Task: estimate the PET-MAD-S 1.6 (machine-learned potential) result for MoSbAs (Cmc21).
Answer: ΔH_f -0.04 eV per atom

Task: estimate the vdW-DF3-opt1 result for ZrVNb2N4 (Pmm2, no. 25) (remark: doubtful: it includes the strain energy of another functional's geometry).
Answer: ΔH_f -1.45 eV per atom

Q: What does DFT-LDA give for Sb2Se2BrCl (Cm, no. 8)?
A: The ΔH_f is -0.57 eV per atom.

Q: What does HSE06 hybrid DFT give for YSc2InN (P4/mmm, no. 123) (remark: doubtful: it includes the strain energy of another functional's geometry)?
A: The ΔH_f is -1.17 eV per atom.

Q: What does SOGGA give for Y2C (P-3m1)?
A: The ΔH_f is -0.28 eV per atom.

Task: estimate the r2SCAN meta-GGA result for Mo2IrRu5Al4 (I4/mmm).
Answer: ΔH_f -0.59 eV per atom

Q: What does DFT (PBEsol) give for CuSiPS (R3m, no. 160)?
A: The ΔH_f is -0.38 eV per atom.

Q: What does r2SCAN meta-GGA give for NaBeP (P-6m2, no. 187)?
A: The ΔH_f is -0.57 eV per atom.

Task: estimate the HSE06 hybrid DFT result for HfTiIr2Ag2Ga2 (P-4m2, no. 115).
Answer: ΔH_f -0.46 eV per atom

Task: estimate the SevenNet-l3i5 (machine-learned potential) result for Sr2NiCuP2 (P-6m2, no. 187).
Answer: ΔH_f -0.84 eV per atom

Q: What does HSE06 hybrid DFT give for Fr2RbBiF6 (Fm-3m)?
A: The ΔH_f is -2.66 eV per atom.

Task: estimate the MACE-MPA-0 (machine-learned potential) result for CaNiRuSi2 (I-4m2, no. 119).
Answer: ΔH_f -0.70 eV per atom